Calculated properties

Formula & Space group & Method & Remark & Magnetic moment [μB/atom] \\
\hline
DyBiOS₂ & P4/nmm, #129 & r²SCAN & 4f moments left out & 0.00 \\
Lu₂CuS₄ & Fd-3m, #227 & r²SCAN & - & 0.00 \\
magnesium chloride & Pnma, #62 & r2SCAN+rVV10 & - & 0.00 \\
YCoSn & Pnma, #62 & r²SCAN & - & 0.00 \\
Hf6OsAl2 & P-62m & r²SCAN & - & 0.00 \\
In₂Sn₁₇ & C2, #5 & r²SCAN & - & 0.00 \\
LaReH₁₀ & P-6m2, #187 & r²SCAN & - & 0.00 \\
Ca3AsCl3 & Pm-3m & r2SCANh & - & 0.00 \\
Ti₂SiAs₃ & P-4m2, #115 & r²SCAN & - & 0.00 \\
thallium gallium disulfide & I-4m2, #119 & HSE & - & 0.00 \\
BiAlCl₆ & R-3, #148 & r2SCAN+rVV10 & - & 0.00 \\
SrReN₃ & Cc, #9 & BEEF-vdW & - & 0.00 \\